Ru(0001) (clean surface), (cyclopentadienyl)tris(dimethylamido)hafnium adsorbed on a full inhibitor layer of isopropanol (bound by iPrOH → C3H7O* + ½ H2; 3.8 per nm²), 1.57 nm² supercell by r2SCAN+rVV10 -> shortest distance from the molecule's H to an inhibitor's H 2.21 Å, height of the precursor's Hf above the undisturbed layer's top heavy atom 3.8 Å, net Bader charge of the adsorbed molecule 0.00 e
amorphous SiO2 film surface with an areal OH density of 4.1/nm², bis(ethylcyclopentadienyl)ruthenium adsorbed on a full inhibitor layer of (3-aminopropyl)triethoxysilane (bound by APTES + H* → SiC7H18NO2* + C2H6O; 1.4 per nm²), 1.45 nm² supercell by r2SCAN+rVV10 (remark: one patch of a glass that a learned potential made; the slab has a lower form) -> shortest distance from the molecule's H to an inhibitor's H 2.18 Å, height of the precursor's Ru above the undisturbed layer's top heavy atom 1.0 Å, net Bader charge of the adsorbed molecule 0.01 e
bare TiN(100), bis(tert-butylimido)bis(dimethylamido)molybdenum adsorbed on a full inhibitor layer of ethanol (bound by EtOH → C2H5O* + ½ H2; 6.7 per nm²), less one molecule per cell,, 1.78 nm² cell by r2SCAN+rVV10 -> shortest distance from the molecule's H to an inhibitor's H 2.09 Å, height of the precursor's Mo above the undisturbed layer's top heavy atom 3.1 Å, net Bader charge of the adsorbed molecule 0.01 e
W(110) (clean surface), tetrakis(tert-butoxo)hafnium adsorbed on a full inhibitor layer of (dimethylamino)trimethylsilane (bound by SiMe3(NMe2) → SiC5H14N* + ½ H2; 2.0 per nm²), 1.48 nm² supercell by r2SCAN+rVV10 -> shortest distance from the molecule's H to an inhibitor's H 2.21 Å, height of the precursor's Hf above the undisturbed layer's top heavy atom 2.8 Å, net Bader charge of the adsorbed molecule -0.01 e
Cu(111) (clean surface), bis(ethylcyclopentadienyl)ruthenium adsorbed on a full inhibitor layer of pivalic acid (bound by tBuCOOH → C5H9O2* + ½ H2; 3.4 per nm²), 1.48 nm² supercell by r2SCAN+rVV10 -> shortest distance from the molecule's H to an inhibitor's H 2.21 Å, height of the precursor's Ru above the undisturbed layer's top heavy atom 3.9 Å, net Bader charge of the adsorbed molecule 0.00 e